the reaction IrCp(CO)2(g) + 5/12 O2(g) → Ir(s) + 5/6 CpH(g) + 17/6 CO(g) was studied in RPBE//rev-vdW-DF2 (remark: this method missed its lab check, putting depositions too far uphill), where its electronic energy of reaction equals 0.45 eV, its Gibbs free energy change at 200 °C for gaseous reactants and products each at 1 bar equals -1.31 eV, its Gibbs free energy change at 300 °C for gaseous reactants and products each at 1 bar equals -1.64 eV and its Gibbs free energy change at 400 °C for gaseous reactants and products each at 1 bar equals -1.97 eV.

Within optB88-vdW//rev-vdW-DF2, the reaction Ru(chd)(CO)3(g) + 3 O3(g) → Ru(s) + C6H6(g) + 3 CO2(g) + H2(g) + 3 O2(g) (chd: 1,3-cyclohexadiene) (remark: this method missed its lab check, putting depositions too far uphill) is found to have an electronic energy of reaction of -11.05 eV, a Gibbs free energy change at 200 °C for gaseous reactants and products each at 1 bar of -13.61 eV, a Gibbs free energy change at 300 °C for gaseous reactants and products each at 1 bar of -14.11 eV and a Gibbs free energy change at 400 °C for gaseous reactants and products each at 1 bar of -14.60 eV.

Within rev-vdW-DF2, the reaction MoO2(acac)2(g) + 4/3 AlH3(N(CH3)3)(g) → Mo(s) + 4/3 AlH2(acac)(g) + 4/3 N(CH3)3(g) + 10/3 CO(g) + 3 H2(g) (acac: acetylacetonate) (remark: this method missed its lab check, putting depositions too far uphill) is found to have an electronic energy of reaction of 4.57 eV, a Gibbs free energy change at 200 °C for gaseous reactants and products each at 1 bar of -0.77 eV, a Gibbs free energy change at 300 °C for gaseous reactants and products each at 1 bar of -1.72 eV and a Gibbs free energy change at 400 °C for gaseous reactants and products each at 1 bar of -2.67 eV.

the reaction between 1 mol of RhCl(CO)2 gas and 1/6 mol of Al(CH3)3 gas giving 1 mol of solid Rh, 1/6 mol of AlCl3 gas, 1/2 mol of CH3Cl gas and 2 mol of CO gas was studied in r²SCAN+rVV10//rev-vdW-DF2 (remark: this method missed its lab check, putting depositions too far uphill), where its electronic energy of reaction equals 0.09 eV, its Gibbs free energy change at 200 °C for gaseous reactants and products each at 1 bar equals -0.80 eV, its Gibbs free energy change at 300 °C for gaseous reactants and products each at 1 bar equals -0.98 eV and its Gibbs free energy change at 400 °C for gaseous reactants and products each at 1 bar equals -1.14 eV.